First-principles data

- SrZnCl4 [I4_1/a, No. 88]: rev-vdW-DF2 ΔE_f -2.0 eV atom⁻¹
- NbOBr2 [C2, No. 5]: r2SCAN+D4 atomic volume 23 Å³/atom